HISS run on HfO2/SiO2/Si(001) stack, interface 1, the upper (001) face of Si against SiO2 (remark: one small model of the interface; the same calculation in HSE06 missed its lab check) finished: valence-band offset between Si and amorphous SiO2, positive when the Si VBM is higher = 4.44 eV, ΔEC = EC(a-SiO2) − EC(Si) = 2.69 eV